DFT results

Compound  Space group  System  Theory  Remark  Result
(010)-oriented InSc$_{5}$ surface  Cmmm, #65  -  r²SCAN  on the Sc side of (010), next to Sc  NH$_{3}$ dissociation barrier relative to the adsorbed molecule at the r2SCAN level 0.76 eV; adsorption energy ΔE$_{ads}$ of NH$_{3}$ dissociated into neighboring fragments, calculated with r2SCAN -2.70 eV; r2SCAN transition-state energy for NH$_{3}$ dissociation -0.268 eV
TlAs  C2/m, #12  -  r2SCAN+rVV10  -  mass density 8.52 g/cm^3; decomposition energy ΔE$_{d}$ (compound minus competing phases) 21 meV/atom; cohesive energy E$_{c}$ 2.71 eV per atom; density of states at the Fermi energy 0.28 per eV per atom
Ruddlesden-Popper bilayer calcium ruthenate  -  -  r2SCAN+U  -  calculated band gap 1.55 eV
Al$_{4}$GeTe$_{4}$  I-4, #82  neutral V$_\text{Te}$ center, at the Te-rich extreme  r2SCAN+rVV10  -  E$_{form}$ 3.30 eV